First-principles data

Formula  System  Theory  Remark  Result
hydroxylated monoclinic HfO2 (-111) facet with 2.3 terminal OH and 2.3 μ-OH groups per nm²  Cl atom (bonded to Ta; Cl-Ta 2.32 Å; one of 2 alike) of intact adsorbed TaCl5, coverage = 0.76/nm2  r²SCAN ΔSCF on r²SCAN+rVV10 geometries  not checked against measurements; a bond of the surface opens  core-level Cl 2p3/2 binding-energy shift (relative to Cl bonded to Ta in gaseous TaCl5, 2.32 Å from its heavy neighbour) -1.47 eV; initial-state part of the Cl 2p3/2 shift (relative to Cl bonded to Ta in gaseous TaCl5, 2.32 Å from its heavy neighbour) -0.42 eV; final-state (screening) part of the Cl 2p3/2 shift (relative to Cl bonded to Ta in gaseous TaCl5, 2.32 Å from its heavy neighbour) -1.05 eV
amorphous Ta2O5 with 4.7 OH per nm²  reaction Mo(CO)6 → Mo(CO)5* + CO, 1.27 nm² cell  r²SCAN+rVV10  not checked against measurements; one patch of a glass that a learned potential made; the slab has a lower form  reaction energy (from the separated reactants to the adsorbed products) -0.25 eV; reaction energy (from the separated reactants to the separated products) 0.06 eV; desorption energy of the gaseous product 0.30 eV